Compound; Case; Functional; Remark; Result
Si(100)-(2×1), with one H on each dimer atom; reaction Si-H* + SiH2Me2 → Si-SiHMe2* + H2 (ligand exchange on a hydrogen-ended surface), 1.18 nm² cell; transition-state theory on RPBE//r2SCAN+rVV10; not checked against measurements; "log10 of the rate of crossing the barrier in s⁻¹ (from the gas at 1 Torr, per free site, 100 °C) -33.7; log10 of the rate of crossing the barrier in s⁻¹ (from the gas at 1 Torr, per free site, 200 °C) -26.0; log10 of the rate of crossing the barrier in s⁻¹ (from the gas at 1 Torr, per free site, 300 °C) -21.0; log10 of the rate of crossing the barrier in s⁻¹ (from the gas at 1 Torr, per free site, 400 °C) -17.4"
low-cristobalite SiO2(101) carrying 4.9 single (Q³) SiOH groups per 100 Å²; "reaction Si-O-H* + InMe3 → Si-O-InMe2* + CH4 (next cycle's ligand exchange; following O-H* + SiCl4 → O-SiCl3* + HCl and then O-SiCl3* + H2O → O-SiCl2(OH)* + HCl and then O-SiCl2(OH)* + H2O → O-SiCl(OH)2* + HCl and then O-SiCl(OH)2* + H2O → O-Si(OH)3* + HCl; the grafted Si is bonded to one O of the surface), 1.63 nm² cell"; transition-state theory on HSE06-D3(BJ)//r2SCAN+rVV10 with a CCSD(T) cluster correction; r2SCAN+rVV10 missed its lab check on barriers; "log10 of the rate of crossing the barrier in s⁻¹ (from the gas at 1 Torr, per free site, 100 °C) 2.6; log10 of the rate of crossing the barrier in s⁻¹ (from the gas at 1 Torr, per free site, 200 °C) 2.2; log10 of the rate of crossing the barrier in s⁻¹ (from the gas at 1 Torr, per free site, 300 °C) 2.0; log10 of the rate of crossing the barrier in s⁻¹ (from the gas at 1 Torr, per free site, 400 °C) 1.8; log10 of the rate constant of crossing the barrier in s⁻¹ (from the adsorbed state, 100 °C) 2.9; log10 of the rate constant of crossing the barrier in s⁻¹ (from the adsorbed state, 200 °C) 5.0"
hydrogen-terminated 4H-SiC(0001) with one Si-H bond per top-layer Si atom; etch step (*C)3Si• + CHF3(g) → (*C)3SiF + CHF2(g) (the dangling bond taking F from CHF3), 0.98 nm² cell; transition-state theory on RPBE//r2SCAN+rVV10; "r2SCAN+rVV10 missed its lab check on barriers; on the hexagonally stacked one of this polytype's two terraces; semilocal DFT tends to lower or remove radicals' barriers"; "log10 of the rate of crossing the barrier in s⁻¹ (from the gas at 1 Torr, per free site, 25 °C) -15.3; log10 of the rate of crossing the barrier in s⁻¹ (from the gas at 1 Torr, per free site, 250 °C) -7.5; log10 of the rate of crossing the barrier in s⁻¹ (from the gas at 1 Torr, per free site, 600 °C) -3.1"
diamond(100)-(2×1), with one F on each dimer atom; etch step (*C)2(*CF)CF + F(g) → (*C)2CF2 + *CF• (F• breaking the C-C dimer bond), 1.01 nm² cell; transition-state theory on RPBE//r2SCAN+rVV10; "r2SCAN+rVV10 missed its lab check on barriers; semilocal DFT tends to lower or remove radicals' barriers"; "log10 of the rate of crossing the barrier in s⁻¹ (from the gas at 1 Torr, per free site, 25 °C) -45.9; log10 of the rate of crossing the barrier in s⁻¹ (from the gas at 1 Torr, per free site, 250 °C) -24.6; log10 of the rate of crossing the barrier in s⁻¹ (from the gas at 1 Torr, per free site, 600 °C) -13.2"
clean GaAs(110), strained by −1.5% in its plane; "reaction AsH3(g) → AsH2* + H* (dissociative adsorption; AsH2 goes to the Ga atom and H to the As atom) at two bonded surface atoms (bare Ga and bare As), 1.31 nm² cell"; transition-state theory on HSE06-D3(BJ)//r2SCAN+rVV10; r2SCAN+rVV10 missed its lab check on barriers; "log10 of the rate of crossing the barrier in s⁻¹ (from the gas at 1 Torr, per free site, 400 °C) -0.7; log10 of the rate of crossing the barrier in s⁻¹ (from the gas at 1 Torr, per free site, 550 °C) 0.0; log10 of the rate of crossing the barrier in s⁻¹ (from the gas at 1 Torr, per free site, 700 °C) 0.5; log10 of the rate constant of crossing the barrier in s⁻¹ (from the adsorbed state, 400 °C) 3.8; log10 of the rate constant of crossing the barrier in s⁻¹ (from the adsorbed state, 550 °C) 5.5; log10 of the rate constant of crossing the barrier in s⁻¹ (from the adsorbed state, 700 °C) 6.6"
Ge(111) surface covered with adsorbed chlorine; reaction GeCl2(g) + Cl* → GeCl3* (insertion in a surface bond) at a surface Ge atom, 1.25 nm² cell; transition-state theory on HSE06-D3(BJ)//r2SCAN+rVV10 with a CCSD(T) cluster correction; not checked against measurements; "log10 of the rate of crossing the barrier in s⁻¹ (from the gas at 1 Torr, per free site, 300 °C) -7.3; log10 of the rate of crossing the barrier in s⁻¹ (from the gas at 1 Torr, per free site, 400 °C) -6.1; log10 of the rate of crossing the barrier in s⁻¹ (from the gas at 1 Torr, per free site, 500 °C) -5.2; log10 of the rate constant of crossing the barrier in s⁻¹ (from the adsorbed state, 300 °C) 0.8; log10 of the rate constant of crossing the barrier in s⁻¹ (from the adsorbed state, 400 °C) 2.4; log10 of the rate constant of crossing the barrier in s⁻¹ (from the adsorbed state, 500 °C) 3.5"
β-Si3N4(0001) slab with 6.0 NH2 and 6.0 NH surface sites per nm²; reaction N-H* + SiHMe3 → N-SiMe3* + H2 (first ligand exchange), 1.50 nm² cell; transition-state theory on RPBE//r2SCAN+rVV10; r2SCAN+rVV10 missed its lab check on barriers; "log10 of the rate of crossing the barrier in s⁻¹ (from the gas at 1 Torr, per free site, 100 °C) -32.6; log10 of the rate of crossing the barrier in s⁻¹ (from the gas at 1 Torr, per free site, 200 °C) -25.7; log10 of the rate of crossing the barrier in s⁻¹ (from the gas at 1 Torr, per free site, 300 °C) -21.1; log10 of the rate of crossing the barrier in s⁻¹ (from the gas at 1 Torr, per free site, 400 °C) -17.9"
bare Co(0001); etch step CF4(g) → CF3 (near the surface, with no covalent bond to it) + F (on 3 Co) (CF4 breaking its C-F bond), 0.84 nm² cell; transition-state theory on RPBE//r2SCAN+rVV10; not checked against measurements; "log10 of the rate of crossing the barrier in s⁻¹ (from the gas at 1 Torr, per free site, 25 °C) -27.4; log10 of the rate of crossing the barrier in s⁻¹ (from the gas at 1 Torr, per free site, 250 °C) -14.0; log10 of the rate of crossing the barrier in s⁻¹ (from the gas at 1 Torr, per free site, 600 °C) -6.6"
amorphous Si2N2O with 1.7 NH2, 3.4 OH and 3.4 NH per nm²; etch step (*N)(*O)2SiF + HCl(g) → (*N)(*O)SiClF + *OH (HCl breaking the Si-O back bond), at the Si that starts bonded to F at 1.59, O at 1.62, O at 1.62 and N at 1.70 Å, whose 1.62 Å bond breaks, 1.18 nm² cell; transition-state theory on HSE06-D3(BJ)//r2SCAN+rVV10; "r2SCAN+rVV10 missed its lab check on barriers; its edge-sharing tetrahedra may be unusually reactive; one patch of a glass that a learned potential made; one site of one small amorphous model; the surface is metastable, as it has a lower form"; "log10 of the rate of crossing the barrier in s⁻¹ (from the gas at 1 Torr, per free site, 25 °C) -9.2; log10 of the rate of crossing the barrier in s⁻¹ (from the gas at 1 Torr, per free site, 250 °C) -4.4; log10 of the rate of crossing the barrier in s⁻¹ (from the gas at 1 Torr, per free site, 600 °C) -1.7"
clean m-WO3(001); etch step CH3Cl(g) → CH3 (on 1 O) + Cl (on 1 W) (CH3Cl breaking its C-Cl bond), 1.08 nm² cell; transition-state theory on ωB97M-V//r2SCAN+rVV10; not checked against measurements; "log10 of the rate of crossing the barrier in s⁻¹ (from the gas at 1 Torr, per free site, 25 °C) -20.8; log10 of the rate constant of crossing the barrier in s⁻¹ (from the adsorbed state, 25 °C) -20.6; log10 of the rate constant of crossing the barrier in s⁻¹ (from the adsorbed state, 600 °C) 0.8"
GaN(10-10) surface without adsorbates; "reaction N2H4(g) → NH2* + NH2* (dissociative adsorption; NH2 goes to the Ga atom and NH2 to the N atom) at two bonded surface atoms (bare Ga and bare N), 1.32 nm² cell"; transition-state theory on HSE06-D3(BJ)//r2SCAN+rVV10; "r2SCAN+rVV10 missed its lab check on barriers; its electronic state is in doubt"; "log10 of the rate of crossing the barrier in s⁻¹ (from the gas at 1 Torr, per free site, 700 °C) -3.1; log10 of the rate of crossing the barrier in s⁻¹ (from the gas at 1 Torr, per free site, 900 °C) -1.8; log10 of the rate of crossing the barrier in s⁻¹ (from the gas at 1 Torr, per free site, 1100 °C) -0.9; log10 of the rate constant of crossing the barrier in s⁻¹ (from the adsorbed state, 700 °C) -1.3; log10 of the rate constant of crossing the barrier in s⁻¹ (from the adsorbed state, 900 °C) 1.7; log10 of the rate constant of crossing the barrier in s⁻¹ (from the adsorbed state, 1100 °C) 3.8"
InSb(110) surface without adsorbates; "reaction PH3(g) → PH2* + H* (dissociative adsorption; PH2 goes to the In atom and H to the Sb atom) at two bonded surface atoms (bare In and bare Sb), 1.80 nm² cell"; transition-state theory on HSE06-D3(BJ)//r2SCAN+rVV10; r2SCAN+rVV10 missed its lab check on barriers; "log10 of the rate of crossing the barrier in s⁻¹ (from the gas at 1 Torr, per free site, 300 °C) -3.9; log10 of the rate of crossing the barrier in s⁻¹ (from the gas at 1 Torr, per free site, 400 °C) -2.9; log10 of the rate of crossing the barrier in s⁻¹ (from the gas at 1 Torr, per free site, 500 °C) -2.2; log10 of the rate constant of crossing the barrier in s⁻¹ (from the adsorbed state, 300 °C) -0.7; log10 of the rate constant of crossing the barrier in s⁻¹ (from the adsorbed state, 400 °C) 1.2; log10 of the rate constant of crossing the barrier in s⁻¹ (from the adsorbed state, 500 °C) 2.6"
hydroxylated α-Al2O3(0001), with 15.3 bridging OH per nm²; reaction O-H* + VOCl3 → O-VOCl2* + HCl (first ligand exchange), 1.37 nm² cell; transition-state theory on ωB97M-V//r2SCAN+rVV10; "r2SCAN+rVV10 missed its lab check on barriers; a higher saddle may lie on the way; the products lie above the transition state; the saddle covers only a later part of the step"; "log10 of the rate of crossing the barrier in s⁻¹ (from the gas at 1 Torr, per free site, 400 °C) 4.4; log10 of the rate constant of crossing the barrier in s⁻¹ (from the start of the path, 100 °C) 9.3; log10 of the rate constant of crossing the barrier in s⁻¹ (from the start of the path, 200 °C) 10.1; log10 of the rate constant of crossing the barrier in s⁻¹ (from the start of the path, 300 °C) 10.6; log10 of the rate constant of crossing the barrier in s⁻¹ (from the start of the path, 400 °C) 10.9"
H-terminated Ge(001)-(2×1); "reaction SnCl4(g) + H* → SnCl3* + HCl(g) (exchange with a surface group; the two bonds swap partners) at a surface Sn atom next to Ge, 2.56 nm² cell"; transition-state theory on HSE06-D3(BJ)//r2SCAN+rVV10; not checked against measurements; "log10 of the rate of crossing the barrier in s⁻¹ (from the gas at 1 Torr, per free site, 300 °C) -3.2; log10 of the rate of crossing the barrier in s⁻¹ (from the gas at 1 Torr, per free site, 400 °C) -2.3; log10 of the rate of crossing the barrier in s⁻¹ (from the gas at 1 Torr, per free site, 500 °C) -1.7; log10 of the rate constant of crossing the barrier in s⁻¹ (from the adsorbed state, 300 °C) 3.2; log10 of the rate constant of crossing the barrier in s⁻¹ (from the adsorbed state, 400 °C) 4.7; log10 of the rate constant of crossing the barrier in s⁻¹ (from the adsorbed state, 500 °C) 5.8"
AlN(10-10) surface without adsorbates; "reaction C3H8(g) → CH(CH3)2* + H* (dissociative adsorption; CH(CH3)2 goes to the Al atom and H to the N atom) at two bonded surface atoms (bare Al and bare N), 1.23 nm² cell"; transition-state theory on RPBE//r2SCAN+rVV10; r2SCAN+rVV10 missed its lab check on barriers; "log10 of the rate of crossing the barrier in s⁻¹ (from the gas at 1 Torr, per free site, 1100 °C) -1.8; log10 of the rate of crossing the barrier in s⁻¹ (from the gas at 1 Torr, per free site, 1350 °C) -1.1; log10 of the rate of crossing the barrier in s⁻¹ (from the gas at 1 Torr, per free site, 1600 °C) -0.5"
otherwise adsorbate-free GaP(110); "reaction AsH3(g) + CH3* → AsH2* + CH4(g) (exchange with a surface group; the molecule's H atom bonds to the surface group's C atom, and the rest of the molecule stays on the surface) at a surface Ga atom, a neighbouring P bears H, 1.25 nm² cell"; transition-state theory on rev-vdW-DF2//r2SCAN+rVV10; not checked against measurements; "log10 of the rate of crossing the barrier in s⁻¹ (from the gas at 1 Torr, per free site, 400 °C) -1.4; log10 of the rate of crossing the barrier in s⁻¹ (from the gas at 1 Torr, per free site, 550 °C) -0.8; log10 of the rate of crossing the barrier in s⁻¹ (from the gas at 1 Torr, per free site, 700 °C) -0.4; log10 of the rate constant of crossing the barrier in s⁻¹ (from the adsorbed state, 400 °C) 4.6; log10 of the rate constant of crossing the barrier in s⁻¹ (from the adsorbed state, 550 °C) 5.9; log10 of the rate constant of crossing the barrier in s⁻¹ (from the adsorbed state, 700 °C) 6.8"
(100)-oriented NiO with a clean surface; ligand transfer O* + CCl4 → O-CCl3* + Cl*, which hands Cl to a top Ni atom (originally bonded to 5 O), 1.38 nm² cell; transition-state theory on HSE06-D3(BJ)//r2SCAN+rVV10; "not checked against measurements; a spin crossing wasn't calculated; its electronic state is in doubt; other bonds change too"; "log10 of the rate of crossing the barrier in s⁻¹ (from the gas at 1 Torr, per free site, 150 °C) -18.1; log10 of the rate of crossing the barrier in s⁻¹ (from the gas at 1 Torr, per free site, 250 °C) -14.1; log10 of the rate of crossing the barrier in s⁻¹ (from the gas at 1 Torr, per free site, 350 °C) -11.4"
am-HfO2 with 6.7 F per nm² of surface; ligand transfer F* + Ga(CH3)3 → CH3* + GaF(CH3)2, which hands CH3 to a top Hf atom (originally bonded to 5 F and 1 O), 1.19 nm² cell; transition-state theory on ωB97M-V//r2SCAN+rVV10; "r2SCAN+rVV10 missed its lab check on barriers; a higher saddle may lie on the way; a lower path may exist; one patch of a glass that a learned potential made; the barrier may be largely the molecule's release from another site; the products lie above the transition state; the saddle may be that of another motion; the surface is metastable, as it has a lower form"; "log10 of the rate of crossing the barrier in s⁻¹ (from the gas at 1 Torr, per free site, 150 °C) -7.7; log10 of the rate of crossing the barrier in s⁻¹ (from the gas at 1 Torr, per free site, 250 °C) -6.2; log10 of the rate of crossing the barrier in s⁻¹ (from the gas at 1 Torr, per free site, 350 °C) -5.1; log10 of the rate constant of crossing the barrier in s⁻¹ (from the adsorbed state, 150 °C) -4.3; log10 of the rate constant of crossing the barrier in s⁻¹ (from the adsorbed state, 250 °C) -0.8; log10 of the rate constant of crossing the barrier in s⁻¹ (from the adsorbed state, 350 °C) 1.6"
fluorinated anatase TiO2(101) with an F coverage of 10.3 nm⁻²; ligand transfer F* + AlCl(CH3)2 → CH3* + AlFCl(CH3), which hands CH3 to a top Ti atom (originally bonded to 4 O and 2 F), 1.16 nm² cell; transition-state theory on HSE06-D3(BJ)//r2SCAN+rVV10; "r2SCAN+rVV10 missed its lab check on barriers; a higher saddle may lie on the way; the path was followed in a higher electronic state; the products lie above the transition state"; "log10 of the rate of crossing the barrier in s⁻¹ (from the gas at 1 Torr, per free site, 150 °C) 0.9; log10 of the rate of crossing the barrier in s⁻¹ (from the gas at 1 Torr, per free site, 250 °C) 0.5; log10 of the rate of crossing the barrier in s⁻¹ (from the gas at 1 Torr, per free site, 350 °C) 0.3"